Formula  System  Method  Remark  Result
V_O with added H near the a-HfO₂/a-InGaZnO₄ interface  0.8 Å into the a-InGaZnO₄ from interface 1  r²SCAN  one site in one model; a nearby site is lower; a lower state of another sort isn't counted; includes a wider rearrangement of the stack; a lower structure may be missing; the passivant doesn't stay bonded at the defect; not checked against measurements  passivation reaction energy at the midgap Fermi level of amorphous InGaZnO₄, chemical potential set by H₂ molecules (negative if exothermic) -2.00 eV
Pt_Si + H near the SiO₂/Si(001) interface (model 3)  z = 3.4 Å into Si, with z = 0 at interface 1  HISS  one site in one model; not checked against measurements  ΔE_pass (molecular H₂ reference, EF at Si midgap, negative if exothermic) -0.09 eV
extra H atom at the dangling bond of a C atom bound to three Si atoms near the interface in model 4 of SiO₂ on the (0001) and (000-1) faces of 4H-SiC  0.9 Å inside 4H-SiC from interface 2, SiO₂/4H-SiC on the (0001̄) C face  HSE06  one site in one model; a lower structure may be missing; this method missed its lab check  ΔE_pass (molecular H₂ reference, EF at 4H-SiC midgap, negative if exothermic) -2.14 eV
W on Ga's site with added H near the interface of amorphous Al2O3 on β-Ga2O3(-201)  β-Ga₂O₃, d = 0.3 Å from interface 1  HISS  one site in one model; the passivant doesn't stay bonded at the defect; not checked against measurements  passivation reaction energy (negative if exothermic) exchanging atoms with H2 molecules (Fermi level at mid-gap of β-Ga2O3) -1.21 eV
N_O with added H near the a-SiO₂/a-InGaZnO₄ interface  6.5 Å into the a-InGaZnO₄ from interface 1  r²SCAN  one site in one model; includes a wider rearrangement of the stack; an unsure charge correction; the passivant doesn't stay bonded at the defect; not checked against measurements  passivation reaction energy at the midgap Fermi level of amorphous InGaZnO₄, chemical potential set by H₂ molecules (negative if exothermic) -1.87 eV
O dangling bond (backed by one Si) with added H near the interface of amorphous SiO2 on monolayer MoS2  1.1 Å into the a-SiO₂ from interface 1  HISS  one site in one model; a lower structure may be missing; the same calculation in HSE06 missed its lab check  passivation reaction energy (negative if exothermic) exchanging atoms with H₂ molecules at a Fermi level at mid-gap of monolayer MoS₂ -2.36 eV
P on Si's site with added H near the interface of HfO2/SiO2 on Si(001)  7.2 Å into the Si from interface 1, the upper (001) face of Si against SiO2  HSE06  one site in one model; the passivant doesn't stay bonded at the defect; not checked against measurements  ΔE_pass (molecular H₂ reference, EF at Si midgap, negative if exothermic) 1.20 eV